With r²SCAN, we obtain for CuAu-ordered CuAlS2 a net magnetic moment of 0.00 μB per atom.
Calculations on hexagonal LaThAl4 (P6/mmm) with r²SCAN yield a net magnetic moment of 0.00 μB per atom.
Calculations on rhombohedral TiV2Ru5Ge2 (R-3m) with r²SCAN yield a net magnetic moment of 0.00 μB per atom.
With r²SCAN, we obtain for rhombohedral MgRhF6 (R-3) (remark: the magnetic order is undecided) a net magnetic moment of 0.12 μB per atom.